{"formula": "Fe2PdPt", "sg": "I-4m2", "xc": "LAK", "electronic density of states near the Fermi level (within about 0.4 eV) [states/eV per atom]": 0.677, "spin polarisation near the Fermi level [%]": -66.89, "maximum local spin moment [Bohr magnetons]": 3.317}
{"formula": "Sn3GeS2Se6", "sg": "P3m1, trigonal", "xc": "DFT-LDA", "VRH shear modulus G [GPa]": 20.58, "Hill Young's modulus E_H [GPa]": 52.52, "elastic modulus C11 [GPa]": 119.8, "elastic modulus C12 [GPa]": 38.18, "elastic modulus C13 [GPa]": 23.31, "elastic modulus C33 [GPa]": 30.19}
{"formula": "AuCd-type IrMo", "case": "biaxially strained by -2% in the (001) plane", "xc": "vdW-DF2", "remark": "without LO-TO splitting", "highest Γ-point phonon frequency [1/cm]": 201}
{"formula": "ZnMgSr", "sg": "P4/nmm, tetragonal", "xc": "PET-OMat-S (machine-learned potential)", "formation energy [eV per atom]": -0.18}